Relaxed structures from a DFT study of Mn on Ge's site in GeO2 (P42/mnm)

They can include metastable forms and reference structures, such as a clean host or a free molecule. Learned potentials proposed many of the starting structures, and made any amorphous part.

A periodic cell (Ge47MnO96, charge -1, net moment 4 μB), relaxed in HSE06:
144
Lattice="0 8.8233 8.6103 8.8233 0 -8.6103 0 8.8233 -8.6103" pbc="T T T"
O 7.472 7.471 -14.352
O 7.975 5.271 -12.919
Ge 6.621 6.62 -12.916
O 5.279 7.977 -12.922
O 7.971 9.676 -12.919
Ge 6.618 11.029 -12.912
Ge 8.82 4.409 -11.482
O 7.476 7.475 -11.479
Ge 4.396 8.807 -11.485
O 5.762 10.174 -11.479
O 7.473 11.885 -11.479
O 7.974 5.267 -10.045
Ge 6.614 6.618 -10.045
O 5.265 7.967 -10.045
O 3.555 9.677 -10.045
O 7.97 9.677 -10.045
Ge 6.617 11.029 -10.045
O 5.265 12.381 -10.045
O 7.97 14.091 -10.045
O 7.477 3.065 -8.596
Ge 8.821 4.409 -8.608
O 5.785 5.759 -8.604
O 3.074 7.486 -8.568
O 7.475 7.475 -8.612
Ge 4.395 8.807 -8.606
O 5.762 10.173 -8.611
O 7.473 11.885 -8.611
Ge 4.412 13.234 -8.609
O 7.964 0.859 -7.173
Ge 6.618 2.206 -7.172
O 5.271 3.552 -7.173
O 3.568 5.256 -7.178
O 7.975 5.271 -7.172
Ge 2.205 6.617 -7.186
Ge 6.621 6.62 -7.175
O 0.844 7.979 -7.178
O 5.279 7.976 -7.169
O 3.565 9.69 -7.169
O 7.971 9.676 -7.172
Ge 2.209 11.032 -7.175
Ge 6.617 11.029 -7.179
O 5.264 12.382 -7.172
O 7.956 14.081 -7.168
Ge 6.614 15.438 -7.175
O 5.764 1.352 -5.738
O 3.059 3.06 -5.741
O 7.471 3.059 -5.738
Ge 4.408 4.415 -5.746
O 1.353 5.765 -5.738
O 5.764 5.764 -5.741
O 3.058 7.47 -5.738
O 7.471 7.471 -5.739
Ge 0.003 8.82 -5.746
Ge 4.41 8.821 -5.741
O 1.352 10.175 -5.741
O 5.764 10.175 -5.742
O 3.059 11.883 -5.739
O 7.471 11.882 -5.742
Ge 4.408 13.238 -5.734
O 5.763 14.587 -5.739
O 3.565 0.867 -4.312
Ge 2.209 2.209 -4.306
O 0.859 3.564 -4.308
O 5.264 3.559 -4.308
O 3.558 5.266 -4.305
O 7.956 5.258 -4.312
Ge 2.206 6.617 -4.308
Ge 6.614 6.615 -4.306
O 0.854 7.969 -4.305
O 5.259 7.964 -4.308
O 3.552 9.671 -4.308
O 7.964 9.682 -4.307
Ge 2.203 11.026 -4.306
Ge 6.617 11.029 -4.308
O 0.847 12.368 -4.312
O 5.271 12.376 -4.307
O 3.568 14.079 -4.302
Ge 2.206 15.441 -4.294
O 3.063 3.064 -2.869
Ge 4.412 4.411 -2.871
O 1.353 5.764 -2.87
O 5.759 5.76 -2.869
O 3.059 7.471 -2.87
O 7.45 7.476 -2.877
Ge -0.001 8.824 -2.871
Ge 4.414 8.826 -2.872
Ge 8.804 8.843 -2.861
O 1.348 10.171 -2.869
O 5.758 10.17 -2.885
O 3.065 11.861 -2.877
O 7.477 11.888 -2.885
Ge 4.431 13.215 -2.86
Ge 0.016 13.251 -2.874
O 1.338 14.572 -2.913
O 5.785 14.582 -2.877
O 3.075 16.31 -2.914
Ge 2.206 2.203 -1.435
O 0.856 3.562 -1.435
O 3.557 5.266 -1.435
Ge 2.206 6.617 -1.435
Ge 6.621 6.617 -1.435
O 0.855 7.969 -1.435
O 5.261 7.967 -1.435
O 3.556 9.673 -1.435
O 7.92 9.726 -1.435
Ge 2.206 11.032 -1.435
Ge 6.617 11.029 -1.435
O 5.314 12.332 -1.435
O 0.857 12.381 -1.435
O 3.648 13.998 -1.435
Mn 2.206 15.441 -1.435
O 0.763 16.883 -1.435
O 1.347 1.373 0.006
O 3.063 3.064 -0.001
O 1.353 5.764 0
O 5.759 5.76 -0.001
O 3.059 7.471 0
O 7.45 7.476 0.007
Ge -0.001 8.824 0.001
Ge 4.414 8.826 0.002
Ge 8.804 8.843 -0.01
O 1.348 10.171 -0.001
O 5.758 10.17 0.014
O 3.065 11.861 0.007
Ge 4.431 13.215 -0.01
Ge 0.016 13.251 0.005
O 1.337 14.572 0.044
O 0.859 3.564 1.438
O 3.558 5.266 1.435
Ge 2.206 6.617 1.438
O 0.854 7.969 1.435
O 5.26 7.964 1.438
O 3.552 9.671 1.438
Ge 2.203 11.026 1.435
O 0.846 12.367 1.442
Ge 0.002 4.413 2.871
O 1.353 5.765 2.868
O 3.058 7.47 2.868
Ge 0.003 8.82 2.876
Ge 4.41 8.822 2.871
O 1.353 10.175 2.871
Ge 0.002 13.236 2.869
O 0.844 7.979 4.308
O 1.347 10.197 5.734

A periodic cell (Ge47MnO96, net moment 3 μB), relaxed in HSE06:
144
Lattice="0 8.8233 8.6103 8.8233 0 -8.6103 0 8.8233 -8.6103" pbc="T T T"
O 7.471 7.471 -14.352
O 7.969 5.266 -12.917
Ge 6.617 6.617 -12.916
O 5.266 7.969 -12.917
O 7.969 9.676 -12.915
Ge 8.82 4.415 -11.482
O 7.47 7.47 -11.485
Ge 4.415 8.82 -11.481
O 5.765 10.174 -11.48
O 7.471 11.882 -11.48
O 7.964 5.271 -10.045
Mn 6.617 6.617 -10.045
O 5.271 7.964 -10.045
O 3.562 9.673 -10.045
O 7.97 9.678 -10.045
Ge 6.618 11.028 -10.045
O 5.265 12.381 -10.045
O 7.969 14.089 -10.045
O 7.47 3.061 -8.611
Ge 4.412 4.412 -8.611
Ge 8.82 4.415 -8.609
O 5.765 5.765 -8.606
O 3.061 7.47 -8.611
O 7.47 7.47 -8.606
Ge 4.415 8.82 -8.609
O 5.765 10.174 -8.611
O 7.471 11.882 -8.61
O 7.97 0.854 -7.176
Ge 6.618 2.206 -7.175
O 5.266 3.559 -7.175
O 3.559 5.266 -7.175
O 7.969 5.266 -7.174
Ge 2.206 6.618 -7.175
Ge 6.617 6.617 -7.175
O 0.854 7.97 -7.176
O 5.266 7.969 -7.174
O 3.558 9.677 -7.176
O 7.969 9.676 -7.175
Ge 2.206 11.029 -7.175
Ge 6.617 11.029 -7.175
O 5.265 12.381 -7.176
O 7.97 14.088 -7.176
Ge 6.617 15.441 -7.176
O 5.764 1.353 -5.74
O 3.059 3.06 -5.74
O 7.471 3.059 -5.74
Ge 4.412 4.412 -5.74
O 1.353 5.764 -5.74
O 5.764 5.764 -5.738
O 3.059 7.471 -5.74
O 7.471 7.471 -5.738
Ge 0 8.823 -5.74
Ge 4.411 8.824 -5.74
O 1.352 10.175 -5.74
O 5.764 10.176 -5.74
O 3.059 11.883 -5.74
O 7.471 11.882 -5.74
Ge 4.412 13.235 -5.74
O 5.764 14.587 -5.742
O 3.558 0.853 -4.305
Ge 2.206 2.206 -4.305
Ge 6.617 2.206 -4.305
O 0.853 3.558 -4.305
O 5.265 3.557 -4.305
O 3.557 5.265 -4.305
O 7.97 5.265 -4.305
Ge 2.206 6.617 -4.305
Ge 6.617 6.617 -4.304
O 0.853 7.969 -4.305
O 5.265 7.97 -4.305
O 3.558 9.677 -4.305
O 7.97 9.678 -4.305
Ge 2.206 11.029 -4.305
Ge 6.618 11.029 -4.305
O 0.854 12.381 -4.305
O 5.266 12.382 -4.305
O 3.559 14.089 -4.305
O 3.059 3.059 -2.869
Ge 4.412 4.412 -2.87
O 1.351 5.765 -2.87
O 5.764 5.764 -2.87
O 3.059 7.471 -2.87
O 7.471 7.471 -2.87
Ge -0.001 8.823 -2.869
Ge 4.412 8.823 -2.87
O 1.352 10.175 -2.87
O 5.764 10.176 -2.87
O 3.06 11.883 -2.87
O 7.47 11.884 -2.87
Ge 0 13.235 -2.87
Ge 4.412 13.235 -2.869
O 1.352 14.587 -2.87
O 5.765 14.589 -2.875
O 3.061 16.293 -2.87
Ge 2.206 2.206 -1.435
O 0.85 3.562 -1.435
O 3.557 5.265 -1.435
Ge 2.205 6.618 -1.435
Ge 6.617 6.617 -1.435
O 0.854 7.971 -1.435
O 5.265 7.97 -1.435
O 3.558 9.677 -1.435
O 7.969 9.678 -1.435
Ge 2.206 11.029 -1.435
Ge 6.617 11.03 -1.435
O 0.854 12.381 -1.435
O 5.264 12.381 -1.435
O 3.557 14.088 -1.435
Ge 2.207 15.44 -1.435
O 0.854 16.793 -1.435
Ge 0 0 0
O 1.352 1.352 -0.001
O 3.059 3.059 -0.001
Ge 4.412 4.412 0
O 1.351 5.765 0
O 5.764 5.764 0
O 3.059 7.471 0
O 7.471 7.471 0
Ge -0.001 8.823 -0.001
Ge 4.412 8.823 0
O 1.352 10.175 0
O 5.764 10.176 0
O 3.06 11.883 0
Ge 0 13.235 0
O 1.352 14.587 0
O 0.853 3.558 1.434
O 3.557 5.265 1.435
Ge 2.206 6.617 1.435
O 0.853 7.969 1.435
O 5.265 7.97 1.435
O 3.558 9.677 1.435
Ge 2.206 11.029 1.435
O 0.854 12.381 1.435
Ge 0 4.411 2.871
O 1.353 5.764 2.87
O 3.059 7.471 2.87
Ge 0 8.823 2.87
Ge 4.411 8.824 2.87
O 1.352 10.175 2.87
Ge 0.001 13.234 2.87
Ge 2.206 6.618 4.305
O 0.854 7.97 4.306
Ge 0 8.823 5.741
O 1.352 10.176 5.741

A periodic cell (Ge47MnO96, net moment 3 μB), relaxed in HSE06:
144
Lattice="0 8.8233 8.6103 8.8233 0 -8.6103 0 8.8233 -8.6103" pbc="T T T"
O 7.471 7.471 -14.351
O 7.97 5.265 -12.916
Ge 6.618 6.617 -12.916
O 7.97 9.677 -12.916
O 7.471 7.471 -11.481
Ge 4.412 8.822 -11.48
O 5.764 10.175 -11.481
O 7.472 11.882 -11.481
O 7.969 5.265 -10.046
Ge 6.617 6.617 -10.046
O 5.266 7.97 -10.046
O 3.559 9.677 -10.046
O 7.97 9.677 -10.046
Ge 6.618 11.029 -10.046
O 5.266 12.381 -10.046
O 7.969 14.087 -10.046
O 7.471 3.059 -8.612
Ge 4.409 4.414 -8.61
O 5.763 5.764 -8.611
O 3.058 7.469 -8.606
O 7.471 7.471 -8.611
Ge 0.003 8.82 -8.61
Ge 4.412 8.822 -8.612
O 1.354 10.174 -8.611
O 5.764 10.175 -8.611
O 7.472 11.882 -8.611
O 7.473 16.293 -8.611
O 7.97 0.853 -7.177
Ge 6.618 2.205 -7.176
O 5.266 3.558 -7.177
O 3.558 5.265 -7.175
O 7.969 5.265 -7.177
Ge 2.206 6.617 -7.176
Ge 6.618 6.617 -7.176
O 0.854 7.969 -7.175
O 5.265 7.968 -7.176
O 3.558 9.676 -7.176
O 7.97 9.677 -7.176
Ge 2.206 11.029 -7.176
Ge 6.618 11.029 -7.176
O 5.266 12.38 -7.176
O 7.971 14.089 -7.176
Ge 6.618 15.44 -7.176
O 5.764 1.352 -5.741
O 3.06 3.058 -5.741
O 7.472 3.059 -5.741
Ge 4.413 4.411 -5.741
O 1.353 5.763 -5.739
O 5.765 5.763 -5.741
O 3.06 7.471 -5.739
O 7.471 7.471 -5.741
Ge 0 8.823 -5.741
Ge 4.412 8.822 -5.741
O 1.352 10.175 -5.741
O 5.764 10.175 -5.741
O 3.06 11.882 -5.741
O 7.472 11.882 -5.741
Ge 4.413 13.234 -5.741
O 5.765 14.586 -5.741
Ge 2.206 2.205 -4.306
Ge 6.618 2.205 -4.306
O 0.854 3.557 -4.306
O 5.266 3.557 -4.306
O 3.559 5.265 -4.306
O 7.971 5.266 -4.306
Ge 2.206 6.617 -4.305
Ge 6.618 6.617 -4.306
O 0.854 7.969 -4.306
O 5.266 7.969 -4.306
O 3.559 9.677 -4.306
O 7.97 9.676 -4.305
Ge 2.206 11.029 -4.306
Ge 6.618 11.029 -4.306
O 0.855 12.382 -4.306
O 5.265 12.381 -4.305
O 3.558 14.088 -4.307
O 5.265 16.791 -4.306
O 3.06 3.059 -2.871
Ge 0 4.411 -2.871
Ge 4.412 4.411 -2.871
O 1.353 5.763 -2.871
O 5.765 5.763 -2.871
O 3.06 7.471 -2.871
O 7.473 7.47 -2.871
Ge 0 8.823 -2.871
Ge 4.412 8.823 -2.871
O 1.353 10.175 -2.871
O 5.764 10.175 -2.87
O 3.059 11.883 -2.871
O 7.471 11.882 -2.87
Ge 0.001 13.235 -2.87
Ge 4.409 13.237 -2.872
O 1.354 14.588 -2.876
O 5.763 14.588 -2.871
O 3.058 16.292 -2.876
Ge 2.207 2.204 -1.436
O 0.854 3.557 -1.436
O 3.558 5.265 -1.436
Ge 2.206 6.617 -1.436
Ge 6.619 6.617 -1.436
O 0.854 7.969 -1.436
O 5.266 7.969 -1.436
O 3.558 9.677 -1.436
O 7.974 9.673 -1.436
Ge 2.206 11.029 -1.436
Ge 6.618 11.029 -1.436
O 0.853 12.38 -1.436
O 5.262 12.384 -1.436
O 3.553 14.093 -1.436
Mn 2.206 15.44 -1.436
O 0.859 16.787 -1.436
O 3.06 3.059 -0.001
Ge 0 4.411 -0.001
Ge 4.412 4.411 -0.001
O 1.353 5.763 -0.001
O 5.765 5.763 -0.001
O 3.06 7.471 -0.001
Ge 0 8.823 -0.001
Ge 4.412 8.823 -0.001
O 1.353 10.175 -0.001
O 5.765 10.175 -0.001
O 3.059 11.883 -0.001
Ge 0.001 13.235 -0.002
O 1.354 14.588 0.004
O 0.854 3.557 1.434
O 3.559 5.265 1.434
Ge 2.206 6.617 1.434
O 0.854 7.969 1.434
O 5.266 7.969 1.434
O 3.559 9.677 1.434
Ge 2.206 11.029 1.434
O 0.855 12.381 1.434
Ge 0.001 4.412 2.869
O 1.353 5.763 2.868
O 3.06 7.471 2.868
Ge 0 8.823 2.869
Ge 4.412 8.822 2.869
O 1.352 10.175 2.869
Ge 0.001 13.235 2.869
Ge 2.206 6.617 4.304
O 0.854 7.969 4.303
O 3.558 9.676 4.305
Ge 0.003 8.82 5.738
O 1.354 10.174 5.74
